Calculations on rhombohedral Ta2HfC2 (space group R-3m, rhombohedral) (element: Cu) with r²SCAN yield a theoretical band gap after filling with copper of 0.00 eV.